Simulation summary

PBEsol run on (101)-oriented alpha-cristobalite SiO2 with 4.9 Q3 Si-OH surface sites per nm², band of the O-H stretch of hydrogen-bonded OH bonded to Si (the lower in wavenumber of 2 such; one mode per cell) at the reacting site after the step O-HfCl3* + glycol → O-HfCl2(OCH2CH2OH)* + HCl (earlier: HfCl4 binds at O-H and loses Cl as HCl), 1.6 nm² cell (remark: not checked against measurements; another conformer than in r2SCAN+rVV10; the product may have lower forms; rough, from few k-points) finished: infrared intensity (per cell, summed over both in-plane directions) = 1300 km/mol